1. Ni2AgZn9 (P4/mmm, #123): DFT (r2SCAN) EFG Vzz (Ag) 0.68 ×10²¹ V/m², η of the EFG at Ag 0.00
2. LaTiN2 (P4/nmm): DFT (r2SCAN) plasma energy 3.63 eV, root-mean-square Fermi velocity 4.71 ×10⁵ m/s, λ × ρ0 18.0 ×10⁻¹⁶ Ω m², lowest free-carrier plasma energy 3.38 eV, ωp,max 3.76 eV, resistivity scaling figure of merit ρλ for the best axis 16.9 ×10⁻¹⁶ Ω m²